First-principles data

With rev-vdW-DF2//r2SCAN+rVV10, we obtain for the reaction [CH3O3S]* + Mo(CO)6 → [CH3O3S]Mo(CO)5* + CO at a full inhibitor layer of methanesulfonic acid (bound by MeSO3H + NH2* → CH3SO3* + NH3; 3.4 per nm²) on amorphous Si3N4 with 4.3 NH2 and 4.3 NH per nm² (1.16 nm² cell) (remark: not checked against measurements; its edge-sharing tetrahedra may be unusually reactive; one patch of a glass that a learned potential made; the slab has a lower form) an apparent barrier (transition state vs. separated reactants) of 0.83 eV, an activation barrier from the adsorbed state of 1.35 eV, a ΔEr for forming the adsorbed products from the non-interacting reactants of 0.60 eV and an overall energy change of reaction from isolated reactants to isolated products of 0.60 eV.

Calculations on the reaction [C4H9O3P]H* + Hf(NMe2)4 → [C4H9O3P]Hf(NMe2)3* + HNMe2 (Hf(NMe2)4 = tetrakis(dimethylamido)hafnium) at a full inhibitor layer of butylphosphonic acid (bound by BuPO3H2 + OH* → PC4H10O3* + H2O; 3.4 per nm²) on amorphous SiO₂ with 4.1 OH per 100 Å² of surface (1.45 nm² supercell) with ωB97M-V//r2SCAN+rVV10 (remark: not checked against measurements; one patch of a glass that a learned potential made; the slab has a lower form; the top may be a constrained point on the way into the layer) yield an apparent barrier (transition state vs. separated reactants) of -0.77 eV.

Calculations on the reaction [C2H5O]* + MoOCl4 → Cl* + [C2H5O]MoOCl3 at a full inhibitor layer of ethanol (bound by EtOH + OH* → C2H5O* + H2O; 5.4 per nm²) on amorphous Al₂O₃ with 7.2 OH per 100 Å² of surface (1.11 nm² supercell) with optB88-vdW//r2SCAN+rVV10 (remark: not checked against measurements; from a constrained structure, not a true saddle; one patch of a glass that a learned potential made; the slab has a lower form) yield an apparent barrier (transition state vs. separated reactants) of -0.26 eV and an activation barrier from the adsorbed state of 0.47 eV.

With HSE06-D3(BJ)//r2SCAN+rVV10, we obtain for the reaction O-H* + HfCp2Cl2 → O-Hf(C5H5)Cl2* + CpH (HfCp2Cl2 = dichlorobis(cyclopentadienyl)hafnium) at a full inhibitor layer of (dimethylamino)trimethylsilane (bound by SiMe3(NMe2) + H* → SiC3H9* + C2H7N; 2.5 per nm²), less one molecule per cell, on amorphous HfO₂ with 6.7 OH per 100 Å² of surface (1.19 nm² supercell) (remark: not checked against measurements; from a constrained structure, not a true saddle; one patch of a glass that a learned potential made) an apparent barrier (transition state vs. separated reactants) of 1.24 eV, an activation barrier from the adsorbed state of 2.57 eV and a ΔE‡ shift of the TS level by the inhibitor (inhibited − uninhibited, best site on each) of 2.07 eV.

With optB88-vdW//r2SCAN+rVV10, we obtain for the reaction HfCp2Me2 → Hf(C5H5)Me2* + C5H5* (HfCp2Me2 = bis(cyclopentadienyl)dimethylhafnium) on bare Ru(0001) (1.01 nm² cell) (remark: r2SCAN+rVV10 missed its lab check on barriers; a higher saddle may lie on the way) an apparent barrier (transition state vs. separated reactants) of -1.53 eV.

Calculations on the reaction O-H* + HfCl4 → O-HfCl3* + HCl at a full inhibitor layer of trimethoxy(propyl)silane (bound by Si(nPr)(OMe)3 + H* → SiC5H13O2* + CH4O; 1.8 per nm²) on TiN(111) terminated by a full O overlayer where the next N plane would sit, with one H per three O (1.62 nm² supercell) with optB88-vdW//r2SCAN+rVV10 (remark: not checked against measurements; an unconfirmed saddle) yield an apparent barrier (transition state vs. separated reactants) of 0.10 eV, an activation barrier from the adsorbed state of 0.87 eV and a ΔE‡ shift of the TS level by the inhibitor (inhibited − uninhibited, best site on each) of 1.17 eV.

Calculations on the reaction [C3H7O]* + Hf(NMe2)4 → NMe2* + [C3H7O]Hf(NMe2)3 (Hf(NMe2)4 = tetrakis(dimethylamido)hafnium) at a full inhibitor layer of isopropanol (bound by iPrOH → C3H7O* + ½ H2; 4.0 per nm²), less one molecule per cell, on clean tungsten (110) surface (1.48 nm² supercell) with r2SCAN+rVV10 (remark: not checked against measurements; from a constrained structure, not a true saddle) yield an apparent barrier (transition state vs. separated reactants) of 0.62 eV and an activation barrier from the adsorbed state of 1.34 eV.

With optB88-vdW//r2SCAN+rVV10, we obtain for the reaction Hf(NEtMe)4 → Hf(NEtMe)3* + NEtMe* (Hf(NEtMe)4 = tetrakis(ethylmethylamido)hafnium) at a full inhibitor layer of butylphosphonic acid (bound by BuPO3H2 → PC4H10O3* + ½ H2; 5.4 per nm²) on bare Cu(111) (1.48 nm² cell) (remark: not checked against measurements; a surface atom is drawn up, over an unknown barrier; from a constrained structure, not a true saddle; its electronic state is in doubt) an apparent barrier (transition state vs. separated reactants) of 2.71 eV, an activation barrier from the adsorbed state of 3.53 eV and a ΔE‡ shift of the TS level by the inhibitor (inhibited − uninhibited, best site on each) of 3.81 eV.

With r2SCAN on r2SCAN+rVV10 geometries, we obtain for the reaction Si-H + H2S → Si-SH + H2 of one molecule with one Si-H bond in hydrogenated amorphous silicon carbon nitride (SiCN:H) with 39 at.% H (model composition Si₃₆N₂₂C₂₈H₅₄) (at one 1.49 Å bond picked as typical, with the attacked Si bonded to H at 1.49, N at 1.73, N at 1.78 and C at 1.95 Å, and the leaving H to 1 Si) (remark: barely checked against measurements; the glass is a bond-switching model; probably about 0.2 eV too low, to judge by coupled cluster on molecules) a barrier height ΔE‡ relative to the infinitely separated molecule and glass of 2.10 eV and an Ea (from the molecule's lowest state next to the bond) of 2.29 eV.